Calculated properties

Q: What does DD-RSH-CAM give for CaK$_2$Cl$_4$ (C2/m)?
A: The computed direct band gap is 8.763 eV.

Task: estimate the HSE06 result for beta-GaN.
Answer: computed direct band gap 3.010 eV
Measurements on it find a band gap of 3.23 eV (β, 300 K, direct).

Q: What does r2SCAN+SOC give for Bi$_4$SeTe$_5$ (R$\bar{3}$m) (remark: doubtful: the gap is so narrow that the bands may be crossed or inverted)?
A: The computed direct band gap is 0.155 eV.

Q: What does r2SCAN+rVV10 give for ZnCu2SiS4 (Pmn21)?
A: The computed direct band gap is 1.722 eV.
When ZnCu2SiS4 (Pmn21) is measured, the smallest direct gap is 3.48 eV (wurtz-stannite, single crystal, E parallel to c, extrapolated to 0 K, piezoreflectance).

Q: What does LDA give for KSc2NbO6 (C2/m) (on the lattice of KY2NbO6)?
A: The computed direct band gap is 2.977 eV.

Q: What does B3LYP give for NaGaAs (C2/m) (-3% biaxial strain in the (001) plane)?
A: The computed direct band gap is 1.467 eV, the E$_{strained}$ − E$_{unstrained}$ is 10.33 meV per atom and the average of the two in-plane principal stresses (tension taken as positive) is -2.378 GPa.

Task: estimate the HSE03 result for RbCuTe (P63/mmc) (on the lattice of KCuTe).
Answer: computed direct band gap 1.669 eV

Task: estimate the DD-RSH-CAM+SOC result for KTlCu4Nb2S8 (Pm) (+2% biaxial strain in the (100) plane, other dimensions held).
Answer: computed direct band gap 3.146 eV

Task: estimate the r2SCAN+D3(BJ) result for gamma-InSe.
Answer: computed direct band gap 0.822 eV
In experiments on it, the smallest direct gap is 1.35 eV (rhombohedral).

Q: What does mBEEF give for CO$_2$ phase I (at 6 GPa)?
A: The computed direct band gap is 8.186 eV.

Q: What does MVS give for AgHS (Aem2) ((100) plane strained biaxially by +1.5%)?
A: The computed direct band gap is 3.044 eV.

Q: What does r²SCAN give for GaAuHf (F$\bar{4}$3m)?
A: The computed direct band gap is 1.168 eV.